DFT results

Crystal & Space group & Case & Theory & Remark & Electronic DOS in a window of about ±0.4 eV centered on the Fermi energy [states/eV per atom] \\
\hline
La2Pt3NiSi4 & C222 & Ge substituting for Si (site 2 of 3), 1 in 12 & HSE06 & - & 0.392 \\
Au2Cu & I4/mmm, #139 & palladium at the gold position, 1 in 18 & r²SCAN & doubtful: the cells may differ in a second way, such as a distortion that only some of them made, so their differences needn't come from the stated change & 0.252 \\
BiIn2Sb3Te9 & P1 & neutral Sb-on-In antisite (site 1 of 2), 30-atom cell & r²SCAN+D3(BJ) & - & 0.149 \\
Y2CuAl7 & P4mm, #99 & - & optPBE-vdW & - & 0.375 \\
Ti3AlN2 MAX phase & - & molybdenum at the titanium position (6-fold site), 1 in 24 & r²SCAN & - & 0.442 \\
Ta2Co & I4/mcm, #140 & antimony at the tantalum position, 1 in 16 & OFR2 & - & 0.935 \\
Cs2Cd2AsBi & P4mm, #99 & - & SG4 & - & 0.111 \\
TiGa & P-1, #2 & neutral hydrogen interstitial defect, 32-atom cell & LDA & - & 0.733 \\